Simulation summary

1. trigonal CsCrOsO6 (P312): r2SCAN meta-GGA mean Cr spin magnetic moment including the spin polarization it induces 2.82 μB
2. monoclinic Zr3Ni4As4 (Pm): HSE06 hybrid DFT calculated energy gap 0.00 eV
3. triclinic ZnGaAlTeSe3 (P1): r2SCAN+rVV10 volume per atom 25.4 Å³/atom
4. cubic TiVRuSn (F-43m): r2SCAN meta-GGA CIELAB lightness L* 80, CIE 1976 a* coordinate -3, b* coordinate in CIELAB colour space -2, C*ab 4